{"formula": "gaseous Nb((CH3)3CNH)(N(CH3)2)3(SiH3)", "xc": "ωB97X-D3(BJ)", "μ_tot [D]": 3.28}
{"formula": "the gas-phase dissociative electron attachment e⁻ + SiCl3 → SiCl2⁻ + Cl", "xc": "PBE0-D3(BJ)//ωB97X-D3(BJ)", "remark": "not checked against measurements", "thermochemical threshold at 0 K [eV]": 1.69}
{"formula": "SiC (silicon carbide)", "sg": "F-43m, #216", "case": "P substituting for C at an extrinsic stacking fault (ESF) on (111), q = +1", "xc": "DFT-r2SCAN", "remark": "not checked against measurements", "dopant segregation energy at the site closest to the fault plane, taken from the side of the polar fault with the lower dopant energy, negative values meaning segregation is favored [eV]": 0.084, "minimum segregation energy over sites near the planar fault, for the side of the polar fault on which the defect has the lower energy, negative if bound to the fault [eV]": 0.034}
{"formula": "(2×1)-reconstructed Si(100) surface with each dimer atom capped by one Cl", "case": "surface Si atom (bonded to 3 Si, and to O of the adsorbate; 2.0 Å below the adsorbate-free surface's top heavy atom) beside reacted MoO2Cl2 (turned into Cl3MoO2 (with Cl from the slab, on Si)), surface coverage 0.85 nm⁻²", "xc": "r2SCAN on r2SCAN+rVV10 geometries", "remark": "other products may be lower", "ground-state partial charge on Si from Bader analysis [e]": 0.80, "net Bader charge of the core-ionized silicon atom, core-hole charge included [e]": -0.20}
{"formula": "gaseous BCl2I", "case": "name: dichloroiodoborane", "xc": "PBE0-D3(BJ)//ωB97X-D3(BJ)", "IE_v [eV]": 9.86, "adiabatic ionization potential [eV]": 9.67}
{"formula": "monoclinic HfO2", "sg": "P21/c", "case": "vacancy of Hf next to interstitial H, charge -1", "xc": "DFT-r2SCAN", "remark": "such values missed their lab check", "defect-induced change in the 1s binding energy of one oxygen atom 1.5 Å from the center of the defect (initial-state model, relative to the perfect crystal) [eV]": 0.56, "defect-induced change in the 1s binding energy of one oxygen atom 2.1 Å from the center of the defect (initial-state model, relative to the perfect crystal) [eV]": -0.94, "initial-state ΔE_B(O 1s), defective minus perfect crystal, for a single atom 2.2 Å from the defect centre (lower signed value of 2 site types there) [eV]": 1.33, "O 1s BE shift vs. defect-free bulk in the initial-state approximation (single atom 2.2 Å from the defect centre, higher-valued of 2 environments at this distance) [eV]": 1.84, "defect-induced change in the 1s binding energy of one oxygen atom 2.4 Å from the center of the defect (initial-state model, relative to the perfect crystal) [eV]": -0.80, "defect-induced change in the 1s binding energy of one oxygen atom 2.8 Å from the center of the defect (initial-state model, relative to the perfect crystal) [eV]": -0.66}
{"formula": "C–Al pair (neutral atoms, isolated)", "case": "lowest state found, classical two-body scattering using the repulsive portion of V(R), COM collision energy", "xc": "scalar-relativistic Hartree-Fock", "remark": "not checked against measurements", "diffusion cross section at 100 eV [Å²]": 1.80, "diffusion cross section at 300 eV [Å²]": 0.875, "diffusion cross section at 1000 eV [Å²]": 0.360, "diffusion cross section at 3000 eV [Å²]": 0.126}
{"formula": "electron-impact ion-pair formation from gas-phase PH2(SH) yielding PH2⁺ and SH⁻", "xc": "r2SCAN-D4//ωB97X-D3(BJ)", "remark": "not checked against measurements", "thermochemical threshold at 0 K [eV]": 10.65}
{"formula": "interstitial K atom in amorphous SiOC with 9% C and no H", "case": "charge +1 e, most stable site in each amorphous cell, cell-averaged", "xc": "DFT-r2SCAN", "remark": "the glass is a bond-switching model", "electrons lost by K according to Bader charge analysis [e]": 0.93, "net magnetic moment (spin) [μB]": 0}
{"formula": "Ru2Si", "sg": "Pnma", "case": "0.2 at.% excess Ru", "xc": "RPBE + transition-state theory with r2SCAN vibrations", "remark": "the same calculation in r2SCAN missed its lab check on diffusion in compounds; a lower path may exist", "E_a of Ru net-transport diffusivity (not tracer) at 300 °C, ∥ c [eV]": 3.36, "log₁₀ of the c-axis Ru diffusivity for net mass transport (not the tracer diffusivity) in cm²/s at 100 °C": -45.4, "log₁₀ of the c-axis Ru diffusivity for net mass transport (not the tracer diffusivity) in cm²/s at 300 °C": -29.5, "log₁₀ of the c-axis Ru diffusivity for net mass transport (not the tracer diffusivity) in cm²/s at 400 °C": -25.1}
{"formula": "SrPtIn", "sg": "Pnma, #62", "case": "cell setting with b < a < c", "xc": "DFT-r2SCAN", "lattice parameter a [Å]": 7.619, "b lattice parameter [Å]": 4.542, "c [Å]": 8.499}
{"formula": "gas-phase reaction SiF3(NEt2) → SiF2(NEt2) + F", "xc": "a collision-limit estimate on ωB97M-V//PBE0-D3(BJ)", "remark": "not checked against measurements", "upper-bound log10 k(p→∞) at 200 °C, with k in s⁻¹": -57.5, "upper-bound log10 k(p→∞) at 300 °C, with k in s⁻¹": -44.4, "upper-bound log10 k(p→∞) at 400 °C, with k in s⁻¹": -35.2}
{"formula": "N vacancy close to the Si(001)/Si4O5N2 interface", "case": "d = 0.1 Å from interface 2 into a-Si4O5N2, local coordination 3 × Si", "xc": "DFT-HSE06", "remark": "one site in one model", "net spin polarization N↑ − N↓ in charge state -1 [μB]": 0.00, "shortest Si-Si distance across the vacancy in charge state -1 [Å]": 2.49}
{"formula": "the gas-phase dissociative ionization e⁻ + GaClBr → GaCl⁺ + Br + 2 e⁻", "xc": "B2GP-PLYP-D3(BJ)//ωB97X-D3(BJ)", "remark": "not checked against measurements", "thermochemical threshold at 0 K [eV]": 11.35}
{"formula": "elementary step BH3* → BH2* + H* on F-covered Ir(111) with 7.8 preadsorbed F atoms per nm²", "case": "slab area 1.03 × 10⁻¹⁴ cm² per cell", "xc": "harmonic transition-state theory on rev-vdW-DF2", "remark": "this method missed its lab check on clean surfaces' barriers; any barrier to entering the layer is left out; no saddle was found on the path", "base-10 logarithm of the reaction probability per incident gas molecule at 300 °C, if not blocked by the layer": 0.0}
{"formula": "InGaZnO4 with an amorphous structure", "case": "O atom (bonded to 3 In and 1 Ga; to 2 In and 1 Ga without the defect; 2.63 Å from the defect) at interstitial H (charge -1; as H on metal; nearest metals In at 1.8 Å, In at 1.8 Å, Ga at 2.7 Å, Ga at 3.1 Å and In at 3.2 Å)", "xc": "DFT-r2SCAN", "remark": "such values missed their lab check; a learned potential made the glass; usually not the lowest form at this charge", "NQCC C_Q for ¹⁷O [MHz]": -1.66, "asymmetry η_Q of the quadrupole coupling tensor": 0.66}
{"formula": "gaseous Fe(CO)4(SMe2)", "case": "name: tetracarbonyl(dimethyl sulfide)iron", "xc": "binary-encounter-Bethe (BEB) theory on Hartree-Fock orbitals with an ωB97M-V threshold", "remark": "not checked against measurements; its ionization threshold is unsure; Hartree-Fock's electronic state may differ from DFT's", "peak total electron-impact ionisation cross-section [Å²]": 21.4, "peak position of the electron-impact ionization cross section [eV]": 94}
{"formula": "amorphous Al2O3 with 7.2 OH per nm²", "case": "reaction Mo(CO)6 → Mo(CO)5* + CO at a full inhibitor layer of iodoethane (bound by EtI + H* → C2H5* + HI; 4.5 per nm²), less one molecule per cell,, 1.11 nm² cell, gas at 10 Pa", "xc": "transition-state theory on rev-vdW-DF2//r2SCAN+rVV10", "remark": "not checked against measurements; an unconfirmed saddle; one patch of a glass that a learned potential made; the slab has a lower form; with estimated vibrations", "k_B T² d ln k/dT for the reaction from the adsorbed state at 250 °C [eV]": 1.38, "decadic logarithm of the rate coefficient in s⁻¹ for reaction out of the adsorbed state at 250 °C": -1.2, "log10 of the back-reaction rate constant in s⁻¹ at 250 °C": 10.2, "decadic logarithm of the reaction probability per incident molecule at 250 °C": -14.3}
{"formula": "gas-phase reaction Ti(CH2Ph)(NMe2)3 → Ti(NMe2)3 + CH2Ph", "xc": "a collision-limit estimate on ωB97M(2)//PBE0-D3(BJ)", "remark": "not checked against measurements", "upper-bound log10 k(p→∞) at 200 °C, with k in s⁻¹": -8.0, "upper-bound log10 k(p→∞) at 300 °C, with k in s⁻¹": -3.1, "upper-bound log10 k(p→∞) at 400 °C, with k in s⁻¹": 0.3}
{"formula": "reaction [NiCl2]2(g) + 8 SiHCl3(g) → Ni2Si(s) + 7 SiCl4(g) + 4 H2(g)", "xc": "r2SCAN+rVV10//rev-vdW-DF2", "remark": "this method missed its lab check, putting depositions too far uphill", "E_elec(products) − E_elec(reactants) [eV]": -5.79, "free energy of reaction, ΔG_r, at 200 °C and a partial pressure of 1 bar for each gas [eV]": -5.94, "free energy of reaction, ΔG_r, at 300 °C and a partial pressure of 1 bar for each gas [eV]": -5.94, "free energy of reaction, ΔG_r, at 400 °C and a partial pressure of 1 bar for each gas [eV]": -5.94}
{"formula": "uncoated Cu2O(111) substrate", "case": "ordered monolayer of the carboxylic acid C7H5F9O2 (R-COOH → RCOO* + H*, R = 1H,1H,2H,2H-perfluorohexyl, H* on a surface anion), 1-molecule cell, 1.61 molecules/nm²", "xc": "r2SCAN+rVV10 on rev-vdW-DF2 geometries", "remark": "not checked against measurements; a non-stoichiometric surface may be more stable; includes a rearrangement of the surface", "ΔE_rxn per molecule (vs uncoated surface + gas, negative if favourable) [eV]": -2.27}
{"formula": "gas-phase reaction Al(CH3CH2CH2CH2)(CH3)2 → Al(CH3CH2CH2CH2)(CH3) + CH3", "xc": "a collision-limit estimate on ωB97M(2)//PBE0-D3(BJ) with Lindemann falloff", "remark": "not checked against measurements", "decadic logarithm of the maximum rate coefficient in s⁻¹ at 300 °C in 100 Pa of N2": -14.1}
{"formula": "TiN (titanium nitride)", "sg": "Fm-3m, #225", "case": "Ru dissolved, Δμ_i ≤ 0 and vacancy E_f ≥ 0 as the only bounds on the rich limits, no limits from other compounds", "xc": "optB86b-vdW on r2SCAN geometries", "remark": "not checked against measurements", "Q_int (equilibrium, Ti-rich, from the most stable site) [eV]": 6.10, "Q_int (equilibrium, N-rich, from the most stable site) [eV]": 8.61}
{"formula": "the aqueous cleavage of the In-O bond of In(OH)F(H2O)-OIn(OH)2(H2O) (a cluster model of In2O3) by HCl", "case": "3 further explicit waters, etchant at 1 mol/L, its parts already together, a path on which the metal first binds the new group", "xc": "ωB97M-V/SMD//B3LYP-D4", "remark": "this method missed its lab check; the metal has fewer neighbors than in many solids, so may react far more easily than its film; the metal may hold too few waters; ωB97M-V's barriers on metals are below measured ones; forms with a further bridge, which can be much lower, were left out", "Δ‡G at 25 °C (greatest increase from the reactants or any preceding local minimum) [kJ/mol]": 45.0, "log10 k (Eyring, per bond, k in s⁻¹, 25 °C, 1 M preassociated etchant)": 4.9}
{"formula": "otherwise clean GaAs(111)A-2×2", "case": "reaction AsH3(g) + CH3* → AsH2* + CH4(g) (exchange with a surface group; the molecule's H atom bonds to the surface group's C atom, and the rest of the molecule stays on the surface) at a surface Ga atom, co-adsorbed H on an adjacent As, slab supercell with 1.66 nm² surface area per side", "xc": "RPBE//r2SCAN+rVV10", "remark": "not checked against measurements", "adsorption energy of the reactant before it reacts (negative values mean binding) [eV]": 0.00, "overall reaction energy, from separated reactants to separated products [eV]": -0.89, "pre-desorption reaction energy, from separated reactants to adsorbed products [eV]": -0.79, "desorption energy of the gas-phase product [eV]": -0.10}
{"formula": "an isolated pair of neutral H and Mn atoms", "case": "lowest electronic state found, positive if the Mn end is positive", "xc": "scalar-relativistic r2SCAN", "permanent dipole moment (PDM) at R = 0.6 Å [D]": 1.29, "permanent dipole moment (PDM) at R = 0.7 Å [D]": 1.36, "permanent dipole moment (PDM) at R = 0.8 Å [D]": 1.38, "permanent dipole moment (PDM) at R = 0.9 Å [D]": 1.37, "permanent dipole moment (PDM) at R = 1 Å [D]": 1.33, "permanent dipole moment (PDM) at R = 1.1 Å [D]": 1.29}
{"formula": "low-cristobalite SiO2(101) carrying 4.9 single silanol (≡Si–OH) sites per nm²", "case": "etch step (*O)3GeF + HF(g) + H2O(g) → (*O)2GeF2 + *OH + H2O(g) (HF breaking the Ge-O back bond, with H2O as the proton's relay; Ge in place of the reacting Si atom), simulation box with 1.63 nm² in-plane area", "xc": "rev-vdW-DF2//r2SCAN+rVV10", "remark": "not checked against measurements", "E_coads (both molecules before reaction, negative when bound) [eV]": -1.33, "energy of the separated products relative to the separated reactants for the best site found [eV]": -0.25, "energy change on forming the adsorbed products from the separated reactants [eV]": -0.43}
{"formula": "gas-phase dissociative ionization e⁻ + AlMe2(OMe) → AlMe2 + OCH3⁺ (rearranged) + 2 e⁻", "xc": "PBE0-D3(BJ)//ωB97X-D3(BJ)", "remark": "not checked against measurements", "thermochemical threshold at 0 K [eV]": 12.07}
{"formula": "amorphous mixed oxide of indium, gallium and zinc in the atomic proportions 2:1:1", "case": "Zn atom (bonded to 4 O; 3.52 Å from the defect) at interstitial H (charge -1; as a hydroxyl; nearest metals Zn at 2.1 Å, Zn at 2.3 Å, Ga at 2.3 Å, In at 2.7 Å and In at 3.0 Å)", "xc": "LAK on r2SCAN geometries", "remark": "such values missed their lab check; a learned potential made the glass; it may ionize in a larger cell; metals trap two of the electrons, and in HSE06 such forms are almost never as stable as charge +1; the sign means little, as η is near 1", "nuclear quadrupole coupling constant C_Q of ⁶⁷Zn [MHz]": -24.7}
{"formula": "Ti at the (10-11)[1-210] symmetric tilt grain boundary in hcp Ru", "case": "one solute atom per 0.66 nm²", "xc": "DFT-r2SCAN", "remark": "only its sign was checked against measurements", "solute-induced change in the work of separation per solute atom in the Rice-Wang model, lowest-energy site on either fracture surface (negative = embrittling) [eV]": -0.17, "areal change in separation energy caused by the solute, for the most favorable site on either fracture surface [J/m^2]": -0.04}
{"formula": "wurtzite GaN with Sc on 20.8% of the cation sites", "case": "stress-free, one quasi-random Ga38Sc10N48 cell, uniform polarization reversal through the layered hexagonal structure", "xc": "r2SCAN+rVV10", "remark": "this method missed its lab check; real films switch at far lower fields", "intrinsic E_c from the steepest slope of the path (forward) [MV/cm]": 28.9, "intrinsic coercive field from the maximum slope of the switching path, backward [MV/cm]": 28.9}
{"formula": "gas-phase reaction ZnH → Zn + H", "xc": "CCSD(T)//PBE0-D3(BJ)", "BDE at 298 K [kJ/mol]": 87.1}